HSE gives LuCo2Ge2 (I4/mmm) (-3% uniaxial strain along [001]) a lowest q = 0 optical phonon frequency ν_opt (minus sign if imaginary) of 116.1 1/cm.

HSE06+D3(BJ) gives monoclinic ordered GaSe0.75S0.25 (Cm) a lowest q = 0 optical phonon frequency ν_opt (minus sign if imaginary) of 62.17 1/cm.

GGA-PBEsol gives trigonal ordered ZnSe0.5Te0.5 (P3m1) a lowest q = 0 optical phonon frequency ν_opt (minus sign if imaginary) of 34.74 1/cm.

GGA-PBEsol gives tetragonal K2SeI4 (I4/mmm) a lowest q = 0 optical phonon frequency ν_opt (minus sign if imaginary) of 28.95 1/cm, a mean electronic dielectric constant ε∞ of 4.591 and a mean long-wavelength refractive index of 2.143.